Calculated properties

## vanadium molybdenum telluride (V2MoTe6) (space group P-6m2, #187)
HSE06 results
remark: doubtful
theoretical VBM–CBM gap: 0.46 eV

## strontium molybdenum oxide (Sr3MoO6) (space group C2/m, #12), under an applied pressure of 10 GPa
HSE06 results
theoretical VBM–CBM gap: 3.75 eV

## Sc5SiSeS3 (space group Cm, #8), -1.2% biaxial strain parallel to (010)
HSE06 results
DOS near EF (about ±0.2 eV): 0.347 states/eV per atom
strain energy: 4.201 meV atom⁻¹
avg. in-plane stress (+ = tension): -3.081 GPa

## C5H2BrI2N (space group P21/c, #14)
SevenNet-l3i5+D3(BJ) (machine-learned potential) results
formation enthalpy: 0.05 eV atom⁻¹

## C6H2F4O2 (space group P21/c, #14), under an applied pressure of 0.5 GPa
mBEEF results
average electron effective mass: 0.63 mₑ

## CaBi2TiO6 (space group R3)
HSE06 results
formation enthalpy: -2.18 eV atom⁻¹

## CdZnSSe (space group R3m, #160)
r2SCAN results
directionally averaged hole effective mass (harmonic mean): 0.373 mₑ

## intermetallic Pt3Au2Ga2 (space group R-3m, #166)
PET-OMat-S (machine-learned potential) results
formation enthalpy: -0.34 eV atom⁻¹